Computed values

Task: estimate the DFT (r2SCAN) result for Mo6Nb5Ta (space group Immm).
Answer: (ρλ)_max (worst transport axis) 8.06 ×10⁻¹⁶ Ω m²

Q: What does DFT (r2SCAN) give for Ga4CuNi3Ca2 (space group P-4m2)?
A: The (ρλ)_max (worst transport axis) is 19.7 ×10⁻¹⁶ Ω m².

Task: estimate the DFT (r2SCAN) result for Pd4CuAg3 (space group I4/mmm).
Answer: (ρλ)_max (worst transport axis) 11.6 ×10⁻¹⁶ Ω m²

Task: estimate the DFT (r2SCAN) result for InRh6U (space group P4/mmm).
Answer: (ρλ)_max (worst transport axis) 11.7 ×10⁻¹⁶ Ω m²

Q: What does DFT (r2SCAN) give for MoTi4Te4 (space group I4/m)?
A: The (ρλ)_max (worst transport axis) is 148 ×10⁻¹⁶ Ω m².

Q: What does DFT (r2SCAN) give for Sn2In3Ba (space group C2/m)?
A: The (ρλ)_max (worst transport axis) is 51.4 ×10⁻¹⁶ Ω m².

Q: What does DFT (r2SCAN) give for Zr2Ag3Al2 (space group Cmmm)?
A: The (ρλ)_max (worst transport axis) is 34.1 ×10⁻¹⁶ Ω m².

Task: estimate the DFT (r2SCAN) result for NiZr2Ge2 (space group C2/m).
Answer: (ρλ)_max (worst transport axis) 25.1 ×10⁻¹⁶ Ω m²